IrGa4Al (I4/mcm), substitutional Sn on the Ga site (SnGa), on 1 of 16 sublattice sites / GGA-PBEsol (remark: doubtful) / density of electronic states g(E) within roughly 0.4 eV on either side of the Fermi level: 0.362 states/eV per atom
Zr3Pt4 (R-3) / HSE / density of electronic states g(E) within roughly 0.4 eV on either side of the Fermi level: 0.427 states/eV per atom